Task: estimate the DFT-r2SCAN result for Y6Pd2Au (Immm).
Answer: ε_1 at 633 nm -4.6 and dielectric loss factor ε″ at 633 nm wavelength 20

Task: estimate the DFT-r2SCAN result for BaSr3Pt8 (R3m).
Answer: absorption cross section per unit volume of a small sphere in water from 400 to 700 nm 21 μm²/μm³ and absorption cross section per unit volume of a small sphere in water from 700 to 1350 nm 5.1 μm²/μm³

Q: What does r2SCAN+rVV10 give for Ag2BaKTe4 (I4mm)?
A: The λ at the reflectance dip is 550 nm and the reflectivity at the bottom of the spectral dip is 13 %.

Task: estimate the DFT-r2SCAN result for RhYAs (P-62m).
Answer: λ at the reflectance dip 480 nm and reflectivity at the bottom of the spectral dip 40 %